DFT results

C8Cs3 (No. 166); r²SCAN+rVV10; E_f: -0.05 eV/atom
GeO5Y2 (No. 15); r2SCAN; E_f: -3.17 eV/atom
Ca3CdZnAs2S2 (P2/m); r²SCAN+rVV10; E_f: -1.50 eV/atom
HfKO4Rb (No. 14); r2SCAN; E_f: -2.34 eV/atom